First-principles data

Formula & Case & Functional & Remark & Result \\
\hline
interstitial-type O defect near the boundary of non-crystalline Al$_2$O$_3$ on non-crystalline InGa$_3$Zn$_2$O$_8$ & depth of 0.2 Å in amorphous InGa$_3$Zn$_2$O$_8$ from interface 1, 1 O neighbor(s) in charge state +2, 2 Ga and 2 Zn neighbor(s) in charge state -2 & TASK & one site in one model; a metastable level in HSE06; the glass itself may hold the carrier; the defect moves or rebonds away from this site; its depth differs with its charge; the same calculation in HSE06 missed its lab check & transition level above valence band of amorphous InGa3Zn2O8 (0/-1) 0.33 eV \\
V_O + N near the interface of a-HfO$_2$ on a-InGa$_3$Zn$_2$O$_8$ & a-InGa$_3$Zn$_2$O$_8$ side of interface 1, d = 1.4 Å & HISS & one site in one model; one charge is only metastable; the glass itself may hold the carrier; includes a wider rearrangement of the stack; the same calculation in HSE06 missed its lab check & transition level above valence band of amorphous InGa3Zn2O8 (+1/0) 3.86 eV \\